Calculated properties

[ωB97M-V/C-PCM//B3LYP-D4] cleavage of the In–O bond by aqueous H2PO4⁻ in the In(OH)2(H2O)-OIn(OH)2(H2O) cluster model of In2O3, 3 additional explicit H₂O, etchant at 1 mol L⁻¹, path starting with binding of the new group at the metal center (remark: this method missed its lab check; the metal has fewer neighbors than in many solids, so may react far more easily than its film; the metal may hold too few waters; ωB97M-V's barriers on metals are below measured ones; forms with a further bridge, which can be much lower, were left out): Gibbs free energy of activation ΔG‡ at 25 °C for the greatest climb from the reactants or any previously reached minimum = 43.0 kJ/mol, log10(k_Eyring/s⁻¹) per bond at 25 °C with 1 mol/L etchant = 5.3